compound; space group; system; method; a [Å]; unit cell dimension c [Å]; ⟨dNN⟩ (dopant site, 4-fold coordination) [Å]; relative change in mean atomic volume [%]
In4Al3PAs6; R3m, rhombohedral; Hg substituting for In (Hg(In)) (site 1 of 4), on 1 of 12 sublattice sites; r2SCAN meta-GGA; 4.150; 71.93; 2.611; -0.164